DFT results

| Formula | Case | Method | Remark | Optical effective mass of the conduction electrons [m_0] | Bare plasma energy [eV] |
|---|---|---|---|---|---|
| H_O-doped α-Ga2O3 (R-3c) at 2.08% O-site occupancy (1.3×10^21 cm^-3) | neutral dopants in a periodic supercell, undoped r2SCAN lattice parameters, without SOC | TASK on r²SCAN geometries | the same calculation in HSE06 missed its lab check; the mass is rough, as the band is strongly mixed | 0.795 | 1.50 |
| 2H-WS2 (space group P63/mmc) doped with 2.3×10²¹ cm⁻³ iodine occupying 6.25% of the sulfur sites | ordered uncharged dopants in a bulk layered crystal, r2SCAN+rVV10-optimized lattice of the undoped material, spin-orbit effects ignored | r²SCAN on r²SCAN+rVV10 geometries | the same calculation in HSE06 missed its lab check; the sampled k-points may miss some valleys | 0.603 | 2.29 |
| Sb_Zn-doped Zn2SnO4 (P4122) at 12.5% site fraction, 3.1×10²¹ Sb/cm³ | periodic supercell, dopant charge state q = 0, site next to 4 O, undoped r2SCAN cell parameters, site point group 2, SOC not included | TASK on r²SCAN geometries | the same calculation in HSE06 missed its lab check; the mass is rough, as the band is strongly mixed | 0.818 | 2.28 |
| S-substituted BAs (F-43m, As-site dopant fraction 6.25%, dopant concentration 2.3×10²¹ cm⁻³) | neutral dopants in a periodic supercell, undoped r2SCAN lattice parameters, without SOC | HSE06 on r²SCAN geometries | this method missed its lab check | 0.399 | 2.81 |
| orthorhombic Pmc2₁ MgZnO2 with H at 2.6×10²¹ cm⁻³ on 6.25% of O sites | ordered alloy, periodic array of neutral dopants, site beside 2 Mg and 2 Zn, at the undoped r2SCAN lattice, site symmetry m, no spin-orbit coupling | r²SCAN | the same calculation in HSE06 missed its lab check; another form is close in energy, and other methods may prefer it | 0.717 | 2.26 |
| Sn-substituted AlP (F-43m, Al-site dopant fraction 6.25%, dopant concentration 1.5×10²¹ cm⁻³) | neutral dopants in a periodic supercell, undoped r2SCAN lattice parameters, without SOC | r²SCAN | the same calculation in HSE06 missed its lab check | 0.495 | 2.06 |
| β-Ga2O3:I (C2/m) with [I] = 3.2×10²¹ cm⁻³ (5.56% of the O sites) | periodic charge-neutral dopants, site bordering 3 Ga (1 fourfold-coordinated), lattice of the undoped crystal from r2SCAN, no spin-orbit coupling | HSE06 on r²SCAN geometries | this method missed its lab check; the mass is rough, as the band is strongly mixed | 0.592 | 2.72 |